Simulation summary

r2SCAN+U gives lithium manganese dioxide (LiMnO2) (space group I-42d) a magnetic moment of 0.00 μ_B/atom.
r2SCAN meta-GGA gives Tc2Al5 (space group P4/mbm) a crystal density of 5.10 g/cc, an energy relative to the most stable decomposition products of 209 meV atom⁻¹, a cohesion energy of 4.66 eV per atom and a density of states at the Fermi energy of 0.42 per eV per atom.